First-principles data

a free-standing (001) film of 6 cation layers cut from monoclinic (P21/c) Hf0.5Zr0.5O2, Hf and Zr in alternate planes, with 2 HCl taken up on each face per 27 Å² cell; PBEsol on r²SCAN+rVV10 geometries (remark: not checked against measurements; sensitive to the arrangement of H); magnitude of the difference between its faces' vacuum levels: 0.15 eV
the reaction RuCp2* → Ru(Cp)* + (Cp)* on Ru/Si-terminated CsCl-type RuSi(110); harmonic transition-state theory on rev-vdW-DF2 (remark: this method missed its lab check on barriers; the saddle is mainly another motion than the bond's breaking); log10 of the forward rate constant in s⁻¹ (200 °C): -9.0; log10 of the forward rate constant in s⁻¹ (300 °C): -5.1; log10 of the forward rate constant in s⁻¹ (400 °C): -2.4; log10 of the backward rate constant in s⁻¹ (300 °C, per site at unit coverages): -12.6; log10 of the reaction probability per collision from the gas (300 °C): -16.4
Al0.75Sc0.25N in the NaCl (B1) structure with 18.8% hafnium on the metal sites and compensating metal vacancies on 6.25% of them, zero external stress, random alloy modelled by one Al24Sc12Hf9N48 SQS; r²SCAN (remark: not checked against measurements); lattice constant a: 4.300 Å
unpassivated Si(100) with a p(2×2) asymmetric-dimer structure compared to a-Al2O3 with 7.2 OH sites per square nanometer, initial uptake of (tert-butyl)phosphine with no inhibitor, precursor partial pressure 10 Pa; transition-state theory on HSE06-D3(BJ)//r²SCAN+rVV10 (no better than guessing on published processes) (remark: r2SCAN+rVV10 missed its lab check on sticking probabilities; first steps on ideal surfaces, not a film's selectivity; one patch of a glass that a learned potential made; the limits are for a further step that takes 1 s or no time; the slab has a lower form; this approach missed its lab check on selectivity; uptake on Al2O3 may be too low; uptake on bare Si may be too low); lower limit of log10 of the uptake rate on bare Si over that on Al2O3 (400 °C): 9.2; lower limit of log10 of the uptake rate on bare Si over that on Al2O3 (500 °C): 6.5; lower limit of log10 of the uptake rate on bare Si over that on Al2O3 (600 °C): 4.7; upper limit of log10 of the uptake rate on bare Si over that on Al2O3 (400 °C): 16.8; upper limit of log10 of the uptake rate on bare Si over that on Al2O3 (500 °C): 15.6; upper limit of log10 of the uptake rate on bare Si over that on Al2O3 (600 °C): 14.3